DFT results

With HSE06-D3(BJ) on r²SCAN+rVV10 geometries, we obtain for monolayer ZrSSe on monolayer GaSe, S-Zr-Se from the bottom, in AbbA BaC stacking (site order bottom to top, uppercase = anion, coherently strained layers) (remark: not checked against measurements) an electrostatic potential step (vacuum above minus below) of -88.1 mV.
Calculations on a bilayer of SnSSe (S-Sn-Se from the bottom) in AbC CbA stacking (site order: bottom to top, uppercase = anion) with HSE06-D3(BJ) on r²SCAN+rVV10 geometries (remark: not checked against measurements) yield an electrostatic potential step (vacuum above minus below) of 654.7 mV.